[B3LYP-D4/C-PCM] the first transition state in the aqueous cleavage of the In-O bond of In(OH)2(H2O)-OSi(OH)3 (a cluster model of a silicate of In) by HF with H3O⁺, 3 further explicit waters, etchant at 1 mol/L, its parts already together, a path on which the metal first binds the new group; at this point: In-F forms: In–O distance to the leaving group = 2.058 Å, magnitude of the imaginary wavenumber = 98 cm^-1, In···F distance for the bond being formed = 2.603 Å, angle θ between the incipient bond and the bond to the leaving group (LG) = 87 °